Simulation summary

When ZnCd4Se3S2 (Cm, monoclinic) is calculated with PBE (remark: doubtful: it includes the strain energy of another functional's geometry), the ΔE_mix vs. Cm Cd4ZnS5 and Cm Cd4ZnSe5 is 8.375 meV per atom.